First-principles data

With r²SCAN on r²SCAN+rVV10 geometries, we obtain for an O atom (in a molecule with no bond to the surface; bonded to P; accepting 2 H bonds from O) of intact adsorbed BuPO3H2 on amorphous SiO₂ surface at a coverage of 4.1 OH per nm² (surface coverage 0.69 nm⁻²) (remark: one small patch, and a learned potential made the glass; the surface is metastable, as it has a lower form) a Bader atomic charge q(O) in the electronic ground state of -1.50 e, a Bader charge on core-ionised O, counting the hole's positive charge of -0.84 e and an increase in the adsorbate's Bader electron population with the core hole (an overestimate of the charge transfer) of 0.10.